Computed values

[r²SCAN] Sr₂AlO₃ (space group No. 71): volume = 14.5 Å³ per atom
[r²SCAN] Ti₂TaVN₆ (space group No. 115): volume = 10.7 Å³ per atom